Calculated properties

- SiO2(101) (α-cristobalite, 4.9 single silanols/nm²), reaction O-SiCl3* + H2O2 → O-SiCl2(OOH)* + HCl (co-reactant's ligand exchange; following O-H* + SiCl4 → O-SiCl3* + HCl; the grafted Si is bonded to one O of the surface), cell area 1.63 nm²: transition-state theory on HSE06-D3(BJ)//r2SCAN+rVV10 (remark: r2SCAN+rVV10 missed its lab check on barriers) base-10 logarithm of the forward reaction rate (s⁻¹ per vacant site) for the gaseous reactant at 1 Torr and 100 °C -4.1, base-10 logarithm of the forward reaction rate (s⁻¹ per vacant site) for the gaseous reactant at 1 Torr and 200 °C -3.3, base-10 logarithm of the forward reaction rate (s⁻¹ per vacant site) for the gaseous reactant at 1 Torr and 300 °C -2.8, base-10 logarithm of the forward reaction rate (s⁻¹ per vacant site) for the gaseous reactant at 1 Torr and 400 °C -2.4, log_10 k(100 °C) for barrier crossing by the adsorbed reactant (k in s⁻¹) -0.6, log_10 k(200 °C) for barrier crossing by the adsorbed reactant (k in s⁻¹) 1.7
- monoclinic HfO2(001) with a bridging hydroxyl coverage of 7.6 OH/nm², reaction O-H* + MgCp2 → O-Mg(C5H5)* + CpH (first ligand exchange), 1.06 nm² supercell: RPBE//r2SCAN+rVV10 (remark: not checked against measurements) ΔE_ads before reaction (negative if bound) 0.74 eV, net reaction energy including product desorption, from separated reactants to separated products -0.62 eV, energy of the separated products relative to the separated reactants, at the best site found -1.19 eV, pre-desorption reaction energy, from separated reactants to adsorbed products -0.29 eV, E_des (product) -0.33 eV
- reaction Ir(cod)(Cp)* → Ir(cyclo[CCH2CH2CHCHCH2CH2CH])(Cp)* + H* on Ir(211) precovered with 7.7 O per nm², 1.82 nm² cell, cod: 1,5-cyclooctadiene: rev-vdW-DF2 (remark: the barrier may be too high, as the path starts above the reactants' lowest state; the barrier may be too low, as DFT didn't follow the whole path; DFT didn't follow the whole path) d_TS(C-H), breaking bond 1.51 Å, imaginary frequency of the transition state (magnitude, rigid slab) 492 1/cm, net QTAIM charge on the adsorbate in the transition state 0.68 e, ZPE correction to E_a,fwd -0.10 eV
- the reaction HI* → H* + I* on Ru(0001) precovered with 1.3 PhEt per nm², 1.59 nm² cell, PhEt: ethylbenzene: optB88-vdW//rev-vdW-DF2 (remark: the same calculation in rev-vdW-DF2 missed its lab check on clean surfaces' barriers; the clean surface's value is doubtful; the clean surface's cell may differ in width) difference in gas-referenced transition-state energy between the covered and clean surfaces (covered − clean) 0.20 eV
- bare Ta(110), Al atom (in C5H12AlO; bonded to O and 2 C, and to 2 Ta of the surface) of reacted AlMe2(OiPr) (split into C5H12AlO (on Ta) and H (on Ta)), coverage 0.81 per nm²: r2SCAN ΔSCF on r2SCAN+rVV10 geometries (remark: its lab check passed, but had no case like this; its calibration, in a metal, may not carry over; other products may be lower) E_B(Al 2p3/2) (E_F = 0, calibrated to one experimental line) 72.86 eV
- (Zn, Hf) co-doped layered hexagonal AlN with 8.33% Zn and 8.33% Hf on the cation sites, layers held flat, in-plane lattice fixed to that of wurtzite (0001) at -3% biaxial strain, one Al40Zn4Hf4N48 special quasirandom structure: r2SCAN+rVV10 (remark: not checked against measurements) film energy relative to the wurtzite-type film 590.6 meV per formula unit
- a 5-atom Nb cluster on bare α-Al2O3(0001), lowest flat-lying form: r2SCAN+rVV10 (remark: the flat form isn't level) shortest Nb-Nb bond length in the cluster 2.33 Å, shortest adsorbate–O(surface) distance 2.13 Å, cluster net spin magnetic moment from Hirshfeld analysis 0.7 μB, cluster/support interaction energy with the isolated cluster kept at its adsorbed geometry (positive for attraction) 9.14 eV
- surface reaction CH2C(C)CC_ads → CHC(C)CC_ads + H_ads on RuAl(110), Al/Ru termination: rev-vdW-DF2 (remark: not checked against measurements) reaction energy for separately adsorbed reactants and products 0.63 eV